Simulation summary

4H-silicon carbide, Be replacing Si next to Be replacing Si, 4H polytype, charge -1, spin 1/2, on the hexagonal site of Si and the hexagonal site of Si, about C1 symmetry, nucleus: C with 3 Si at 1.86 to 1.87 Å, with the most spin by DD-PBE0 on HSE06 geometries → carbon-13 contact hyperfine coupling 47.5 MHz, ¹³C anisotropic hyperfine parameter b (A∥ = a + 2b) 44.1 MHz, Voronoi spin population of the atom 0.470 electrons
diamond (carbon), substitutional B atom next to a substitutional B atom, charge -1, spin 1/2, about D3d symmetry, nucleus: C with 4 C at 1.54 Å, 4.25 Å from the atom with the most spin, mean of 6 alike by r2SCAN on HSE06 geometries (remark: in a test radical the isotropic part was over 25% off the all-electron value) → carbon-13 contact hyperfine coupling 1.16 MHz, ¹³C anisotropic hyperfine parameter b (A∥ = a + 2b) 0.46 MHz